(0001)-cut slab of B4 (wurtzite, P63mc) ZnO with 6 cationic layers and vacuum on both sides, 2×2 periodicity, ion pairs adsorbed at 4 per 36 Å², NH2⁻ on the positive side and H⁺ on the negative side; r2SCAN+rVV10 (remark: not checked against measurements); mean bond length of N bound to 4 cations (at the polarization's positive face) 1.90 Å; mean Bader charge of N bound to 4 cations (at the polarization's positive face) -1.48 e; mean bond length of NH3 bound to 1 cation (at the polarization's positive face) 2.11 Å; mean Bader charge of NH3 bound to 1 cation (at the polarization's positive face) 0.06 e; mean bond length of O bound to 4 cations (at the polarization's positive face) 1.97 Å; mean Bader charge of O bound to 4 cations (at the polarization's positive face) -1.27 e
vacuum-separated Hf0.5Zr0.5O2 (100) slab containing 6 cation planes and constructed from the antipolar orthorhombic structure (space group Pbca), hkl for a, b, c = 10.0, 5.2, 5.1 Å, Hf and Zr on alternating planes, 1 units of 3 O exchanged for 2 N on each face, per 27 Å² cell; r2SCAN+rVV10 (remark: not checked against measurements); mean bond length of N bound to 4 cations (at the face with the lower vacuum level) 2.12 Å; mean Bader charge of N bound to 4 cations (at the face with the lower vacuum level) -1.67 e; mean bond length of O bound to 2 cations (at the face with the lower vacuum level) 2.02 Å; mean Bader charge of O bound to 2 cations (at the face with the lower vacuum level) -1.30 e; mean bond length of O bound to 4 cations (at the face with the lower vacuum level) 2.19 Å; mean Bader charge of O bound to 4 cations (at the face with the lower vacuum level) -1.37 e